| Formula | Symmetry | Method | Remark | E_form [eV per atom] |
|---|---|---|---|---|
| orthorhombic Au1 Se1 Tl1 | Cmcm, no. 63 | PBEsol | - | -0.2 |
| orthorhombic Fe5 Ni3 Pd1 Pt1 | Amm2, no. 38 | PET-OMat-S (machine-learned potential) | - | -0.1 |
| YCuO3 | Pm-3m | PBEsol | - | -1.9 |
| Eu2H3F | P-3m1 | r2SCAN | - | -1.5 |
| tetragonal Fe7 Ni1 | I4/mmm, no. 139 | HSE06 | doubtful: it includes the strain energy of another functional's geometry | 0.0 |
| hexagonal Al1 Ga1 P1 Ta6 | P-6, no. 174 | WC | doubtful: it includes the strain energy of another functional's geometry | -0.4 |
| W3Cu2Al4 | C2/m | HSE06 | doubtful: it includes the strain energy of another functional's geometry | 0.1 |
| tetragonal Ge1 In3 Mg4 | P4/mmm, no. 123 | HSE06 | doubtful: it includes the strain energy of another functional's geometry | -0.1 |
| rhombohedral As1 Ga2 In2 Sb3 | R3m, no. 160 | PET-OMAD-S (machine-learned potential) | - | -0.1 |
| tetragonal C4 Fe1 Hg1 N4 S4 | I-4, no. 82 | MS-B86bl | doubtful: it includes the strain energy of another functional's geometry | 0.2 |
| tetragonal Al1 Fe2 Si1 | P4/mmm, no. 123 | r2SCAN-L | - | -0.4 |
| rhombohedral B4 Ga1 P5 | R3m, no. 160 | PBEsol | - | -0.3 |
| Ta3MoC4 | I4/mmm | RPA@r2SCAN | - | -0.5 |
| YScTl2Te4 | P2/m | PET-OMAD-S (machine-learned potential) | - | -1.0 |
| monoclinic Ba2 Ir3 Pt1 | C2/m, no. 12 | PET-OMat-S (machine-learned potential) | - | -0.2 |
| tetragonal Ag1 Pt1 | P4/mmm, no. 123 | RPA@PBEsol | doubtful: it includes the strain energy of another functional's geometry | 0.1 |
| tetragonal As2 Cu1 U1 | P4/nmm, no. 129 | SCAN+rVV10 | doubtful: it includes the strain energy of another functional's geometry | -0.5 |
| In4BP5 | I-4m2 | r2SCAN | - | -0.1 |
| tetragonal Cu4 Sb1 Sn1 | P4mm, no. 99 | r2SCAN | - | 0.0 |
| triclinic C8H8O2Se2 | P-1, no. 2 | r2SCAN | doubtful: it includes the strain energy of another functional's geometry | -0.2 |
| tetragonal Au3 Ta1 | I4/mmm, no. 139 | PET-OMAD-S (machine-learned potential) | - | 0.0 |
| tetragonal Sb1 Se1 U1 | P4/nmm, no. 129 | MACE-MPA-0 (machine-learned potential) | - | -0.8 |
| monoclinic Cd5 Mg1 Se3 Te3 | Pm, no. 6 | HSE06 | - | -0.7 |
| tetragonal O3 Sn1 Zr1 | P4mm, no. 99 | MACE-MPA-0+D3(BJ) (machine-learned potential) | - | -2.6 |